Calculated properties

rev-vdW-DF2 gives 4-atom In cluster on the clean buckled-dimer Si(100)-p(2×2) surface (lowest-lying isomer found, unreacted with the support) (remark: the same calculation in r2SCAN+rVV10 missed its lab check; the flat form isn't level) a −E_form per atom of the adsorbed cluster, relative to isolated adatoms (positive = stable) of 0.18 eV, a single-atom removal energy, referenced to an isolated adatom on the surface of 0.05 eV, an average energy per atom needed to remove all atoms of the cluster from the surface to vacuum as free atoms of 2.76 eV and an E_2 + E_2 − E_N (adsorbed clusters, N the total number of atoms) of 0.52 eV. PBEsol gives a 4-atom Al cluster on α-cristobalite SiO2(101) with 2.4 OSiMe3 and 2.4 OH per nm² (lowest form found, unreacted with the surface) (remark: the same calculation in r2SCAN+rVV10 missed its lab check; may include a change of the surface itself; an atom lies within the surface; includes the cost of raising sunken adatoms to the surface; rests on an intact structure that is metastable against reacting with the surface) a −E_form per atom of the adsorbed cluster, relative to isolated adatoms (positive = stable) of 1.14 eV and a single-atom removal energy, referenced to an isolated adatom on the surface of 2.00 eV. PBEsol gives Nb_5/NH-TiN(111) (full NH layer on the next N sites) (lowest-lying isomer found, unreacted with the support) (remark: the same calculation in r2SCAN+rVV10 missed its lab check; a much lower form may have been missed; a larger cell may hold a lower, longer shape; rests on an intact structure that is metastable against reacting with the surface; an idealized termination; the flat form isn't level) a −E_form per atom of the adsorbed cluster, relative to isolated adatoms (positive = stable) of 0.20 eV, a single-atom removal energy, referenced to an isolated adatom on the surface of -0.12 eV, an E_form per atom (vs. bulk metal) of 1.76 eV and an E_3 + E_2 − E_N (adsorbed clusters, N the total number of atoms) of -0.18 eV.